DFT results

GaAl3N3As (Pm), uniaxial strain ∥ [100]: -0.8%
functional: r2SCAN
maximum first-shell bond length around nitrogen: 2.166 Å
avg. transverse strain ε_T: 0.182 %

Al2NP (Pmn21), biaxial ε_∥ = +2%, (001) plane
functional: r2SCAN
maximum first-shell bond length around nitrogen: 2.049 Å
strain perpendicular to the (001) plane: -1.115 %

ScGaAl2N4 (Pm), biaxial ε_∥ = -1.5%, (100) plane
functional: r2SCAN
maximum first-shell bond length around nitrogen: 2.119 Å
strain perpendicular to the (100) plane: 1.329 %

ordered Sc0.75Al0.25N (C2/m), biaxial ε_∥ = +1.5%, (001) plane
functional: r2SCAN
maximum first-shell bond length around nitrogen: 2.287 Å
strain perpendicular to the (001) plane: -0.893 %

PNO (Cc), biaxial ε_∥ = +1.5%, (001) plane
functional: r2SCAN
maximum first-shell bond length around nitrogen: 1.555 Å
strain perpendicular to the (001) plane: -0.894 %

ordered Mo1.5W0.5N (Pmm2)
functional: r2SCAN
maximum first-shell bond length around nitrogen: 2.237 Å

wurtzite-derived Mg2PN3, biaxial ε_∥ = +1%, (100) plane
functional: r2SCAN
maximum first-shell bond length around nitrogen: 1.698 Å
strain perpendicular to the (100) plane: -0.647 %

CBrN (Pmmn), at 6 GPa
functional: HSE06+D3
maximum first-shell bond length around nitrogen: 1.155 Å
ΔV/V_0: -29.63 %

Ga2NSb (Pmc21)
functional: r2SCAN
maximum first-shell bond length around nitrogen: 2.086 Å

AlBN2 (Cm), at a pressure of 1.5 GPa
functional: r2SCAN+rVV10
maximum first-shell bond length around nitrogen: 1.506 Å
ΔV/V_0: -0.676 %

Ga3GeCN3 (Pm), at a pressure of 3 GPa
functional: r2SCAN
maximum first-shell bond length around nitrogen: 1.970 Å
ΔV/V_0: -1.494 %

Sc2InN3 (Immm)
functional: r2SCAN
maximum first-shell bond length around nitrogen: 2.336 Å